First-principles data

Calculations on BaCaIrAgN (Imma, #74) with r²SCAN yield an E_f of -0.54 eV atom⁻¹.

With PET-OMat-S (machine-learned potential), we obtain for Ba2AuAs (Fm-3m) an E_f of -0.95 eV atom⁻¹.

With LDA, we obtain for WPt2SSe5 (P3m1, #156) (remark: doubtful: it includes the strain energy of another functional's geometry) an E_f of -0.33 eV atom⁻¹.

Calculations on HfTa3Nb2C6 (P3m1, #156) with r²SCAN yield an E_f of -0.80 eV atom⁻¹.